Within r2SCAN, Mg₆SbZn [Amm2] is found to have an imaginary part of the interband dielectric function at 0.5 eV of 97, an imaginary part of the interband dielectric function at 0.75 eV of 82, an imaginary part of the interband dielectric function at 1 eV of 93, an imaginary part of the interband dielectric function at 1.25 eV of 64, an imaginary part of the interband dielectric function at 1.5 eV of 46 and an imaginary part of the interband dielectric function at 2 eV of 32.
MoNb₆W [Amm2] was studied in r2SCAN, where its imaginary part of the interband dielectric function at 0.5 eV equals 65, its imaginary part of the interband dielectric function at 0.75 eV equals 23, its imaginary part of the interband dielectric function at 1 eV equals 17, its imaginary part of the interband dielectric function at 1.25 eV equals 18, its imaginary part of the interband dielectric function at 1.5 eV equals 20 and its imaginary part of the interband dielectric function at 2 eV equals 21.